DFT results

Ag2 Au8 Mg1 [C2/m]
functional: r2SCAN
Ag 4d partial density of states at the Fermi level per eV per Ag atom: 0.046
Au 5d partial density of states at the Fermi level per eV per Au atom: 0.068

Bi2 La6 Rh1 [P-62m]
functional: r2SCAN+rVV10
logarithmic derivative of the magnetic moment with respect to volume: 2.76
inverse volume compressibility: 47.1 GPa

Al1 Ge2 Sc3 [Immm]
functional: r2SCAN
absorptive part of the interband relative permittivity at 0.5 eV: 21
absorptive part of the interband relative permittivity at 0.75 eV: 23
absorptive part of the interband relative permittivity at 1 eV: 22
absorptive part of the interband relative permittivity at 1.25 eV: 18
absorptive part of the interband relative permittivity at 1.5 eV: 19
absorptive part of the interband relative permittivity at 2 eV: 16

In1 Sn1 Y2 [P4/mmm]
functional: r2SCAN
V_zz at the Y nucleus: -1.02 ×10²¹ V/m²
electric field gradient asymmetry η at the yttrium nucleus: 0.54
V_zz at the In nucleus: -18.5 ×10²¹ V/m²
electric field gradient asymmetry η at the indium nucleus: 0.00
magnitude of the In quadrupole coupling constant: 345 MHz
frequency of the uppermost In NQR line: 57.5 MHz

Ge4 La3 Ni2 Pd2 [Immm]
functional: r2SCAN
average volume per atom: 20.3 A^3/atom

Au1 Ge3 La2 Pt4 [P-4m2]
functional: r2SCAN
Au 5d orbital occupancy per atom: 9.6
occupied Au 5d band center relative to the Fermi level: -4.76 eV
Ge 4s orbital occupancy per atom: 1.4
occupied Ge 4s band center relative to the Fermi level: -9.16 eV
Ge 4p orbital occupancy per atom: 2.8
occupied Ge 4p band center relative to the Fermi level: -3.77 eV

Pt1 Rh3 W1 [P-1]
functional: r2SCAN
DOS at the Fermi level (SOC included): 0.95 per eV per atom
atomization energy per atom with SOC: 5.88 eV/atom

Dy2CdGe4O12 [P-1]
functional: r2SCAN
average volume per atom: 13.9 A^3/atom

Y2RhGa8 [P4/mmm]
functional: r2SCAN
average Bader charge of Y: 1.50 e
average Bader charge of Rh: -1.08 e
average Bader charge of Ga: -0.24 e

F11 Fe6 O1 [P1]
functional: r2SCAN+U
∂E_g/∂p: -9.0 meV/GPa
calculated ∂E_g/∂(ln V): 1.02 eV
logarithmic derivative of the magnetic moment with respect to volume: 0.08
inverse volume compressibility: 113 GPa

Au1 Ni2 Pt1 [P4/mmm]
functional: r2SCAN
product of resistivity and electron mean free path along the least favourable axis: 11.2 ×10⁻¹⁶ Ω m²
transport spin polarization P_t: 41 %

B2 Co1 Fe1 [Pmn2_1]
functional: r2SCAN
Fe 3d orbital occupancy per atom: 6.7
occupied Fe 3d band center relative to the Fermi level: -2.95 eV
Co 3d orbital occupancy per atom: 7.8
occupied Co 3d band center relative to the Fermi level: -2.46 eV
B 2p orbital occupancy per atom: 2.7
occupied B 2p band center relative to the Fermi level: -5.76 eV

fergusonite yttrium orthotantalate [C2/c]
functional: r2SCAN
bulk modulus: 163 GPa

C30H30O4 [P-1]
functional: HSE06
calculated electronic band gap: 1.75 eV

Ag1 Ga3 Ge2 La3 [P-62m]
functional: r2SCAN
ε′(633 nm): -1.3
imaginary permittivity ε″ at 633 nm: 32

Pt1 Rb2 Te2 [Immm]
functional: HSE06
calculated minimum direct band gap: 2.29 eV
calculated E_gap with SO coupling: 1.57 eV
calculated direct gap E_g,dir with spin-orbit coupling included: 2.16 eV

Mo1 Zr1 [P4/nmm]
functional: r2SCAN
ΔE_f: 0.01 eV/atom

Rb3 Si1 Te3 [C2/m]
functional: HSE06
calculated minimum direct band gap: 2.83 eV
calculated E_gap with SO coupling: 2.48 eV
calculated direct gap E_g,dir with spin-orbit coupling included: 2.68 eV

HfZrCuZn [F-43m]
functional: r2SCAN
calculated electronic band gap: 0.00 eV

Ho1 Zn5 [P6_3/mmc]
functional: r2SCAN
Ho 5d orbital occupancy per atom: 3.0
occupied Ho 5d band center relative to the Fermi level: -2.18 eV
Zn 3d orbital occupancy per atom: 10
occupied Zn 3d band center relative to the Fermi level: -7.68 eV

Al1 Cl2 Cu1 I2 [C2]
functional: r2SCAN+rVV10
calculated direct gap E_g,dir with spin-orbit coupling included: 3.12 eV

In11 Mg1 [P4/mmm]
functional: r2SCAN
unscreened intraband plasma energy: 8.43 eV
lowest principal unscreened plasma frequency: 7.64 eV
first (lowest) plasmon energy: 11.14 eV
plasmonic figure of merit −ε′/ε″ at 633 nm: 2.7
solar-weighted absorptance of an optically thick sample: 10 %
visible light transmittance of a 10 nm film: 14 %

TiV5Mo2 [I4/mmm]
functional: r2SCAN
Ti atomic magnetic moment μ(Ti): 0.57 Bohr magnetons
Mo atomic magnetic moment μ(Mo): -0.20 Bohr magnetons

Ag4 Au1 Ba2 Zn3 [P-4m2]
functional: r2SCAN
bandwidth of hyperbolic dispersion: 0.00 eV
average interband ε₂ between 800 and 2500 nm: 33

O11 Sn4 Sr4 [P1]
functional: r2SCAN
average Bader charge of Sr: 1.61 e
average Bader charge of Sn: 2.23 e
average Bader charge of O: -1.40 e

Ag1 Hg1 S1 [C2/m]
functional: r2SCAN+rVV10
electron density-of-states effective mass: 0.44 m_e
CB effective density of states at 300 K: 7.3e+18 cm⁻³
energy of the next conduction band above the lowest one: 0.06 eV
effective mass of holes: 0.80 m_e
effective hole mass for density of states calculations: 2.7 m_e
effective density of states in the valence band at 300 K: 1.1e+20 cm⁻³

Br6 Na1 Pu1 Tl1 [P-31c]
functional: r2SCAN+rVV10
m_e*: 40.00 m_e

Rb3PuO4(OH)2·H2O [P2_1/c]
functional: r2SCAN
bulk modulus: 29 GPa

Ag4 In1 Zn3 [Immm]
functional: r2SCAN
CIELAB lightness L*: 90
CIELAB a*: -1
CIELAB b*: -1
colour coordinate C* (CIELAB): 1

As1 H1 Rb4 [C2/c]
functional: r2SCAN + spin-orbit coupling
SOC-induced valence-band spin splitting: 0.00 meV
α (VB spin splitting): 0.00 eV Å
conduction-band spin splitting: 0.00 meV
spin-splitting strength α in the conduction band: 0.00 eV Å

La2 Li1 Pu1 S5 [Cmc2_1]
functional: r2SCAN
m_e*: 0.61 m_e

Ga2 Pd1 Rh1 [C2/m]
functional: r2SCAN
Rh 4d orbital occupancy per atom: 8.4
occupied Rh 4d band center relative to the Fermi level: -3.08 eV
Pd 4d orbital occupancy per atom: 9.3
occupied Pd 4d band center relative to the Fermi level: -3.86 eV
Ga 4s orbital occupancy per atom: 1.0
occupied Ga 4s band center relative to the Fermi level: -7.79 eV